compound & symmetry & case & functional & remark & result \\
\hline
FeCoPd$_{2}$P$_{2}$ & P$\bar{4}$m2, #115 & Ag-for-Pd substitution (AgPd), on 1 of 8 sublattice sites & r²SCAN-L & doubtful: it includes the strain energy of another functional's geometry & substitutional energy 0.92 eV \\
Hf$_{2}$V$_{3}$Rh & R$\bar{3}$m, #166 & neutral Hf-on-vanadium antisite defect ($\mathrm{Hf_{V}}$), 24 atoms per supercell, pure elements as reference & PET-OMat-S (machine-learned potential) & - & ΔE$_{f}$ 0.79 eV \\